| compound | symmetry | system | theory | result | expt. |
|---|---|---|---|---|---|
| CrSi2-type tantalum digermanide | - | +1.5% [0001]/[1-100] shear strain | HSEsol | calculated VBM–CBM gap 0.0 eV | unstrained TaGe2 (C40, P6222): band gap = 0 eV (a metal, no gap) |
| YHBrI | P63mc | uniaxial ε_[0001] = +2%, ε⊥ = 0 | rVV10 | softest optical mode frequency at q = 0 (negative if unstable) 14.76 cm-1 | - |
| hexagonal close-packed titanium | - | uniaxial ε_[0001] = +2%, ε⊥ = 0 | DFT (PBEsol) | basal-plane ρλ 13.18 10⁻¹⁶ Ω m²; ρ0λ along c 9.803 10⁻¹⁶ Ω m²; strain energy Es 3.889 meV atom⁻¹; σ_uniaxial (tensile > 0) 3.666 GPa | - |
| Sn4TeSeS6 | R3m | - | r²SCAN+SOC | calculated VBM–CBM gap 0.4 eV | - |
| MgYLa2O | P4/mmm | - | SCAN | cell volume per atom 25 Å³ per atom | - |
| La2SbO2 | I4/mmm | - | MS1 | ΔEf -2.8 eV per atom | - |
| Sc4Sb3Se | Pm-3m | - | DFT (PBEsol) | ρ(300 K) 27 μΩ·cm | - |
| CaAl2Si2-type BaCd2As2 | P-3m1 | under 0.5 GPa | r2SCAN meta-GGA | cell volume per atom 27 Å³ per atom | - |
| BaPtZn2Si | I4mm | - | HSE06 hybrid DFT | ΔEf -0.5 eV per atom | - |
| ordered Ga0.75Al0.25Sb | Pmm2 | - | DFT (PBEsol) | softest optical mode frequency at q = 0 (negative if unstable) 51.27 cm-1; average lattice thermal conductivity at 300 K 29.26 W/(m K); κl,avg (300 K, no isotope scattering) 29.88 W/(m K) | - |
| In2Ga4PAs5 | Pmm2 | - | HSE06 hybrid DFT | cell volume per atom 24 Å³ per atom | - |
| Co2Sn3Pb | Fmm2 | - | HSE06 hybrid DFT | cell volume per atom 18 Å³ per atom | - |